Simulation summary

Pb2In2S3Po2 [P-3m1]
functional: r2SCAN+rVV10
formation energy per atom: -0.50 eV/atom

tetragonal Nb₂Fe₃ [#139]
functional: PET-OMat-S (machine-learned potential)
formation energy per atom: -0.02 eV/atom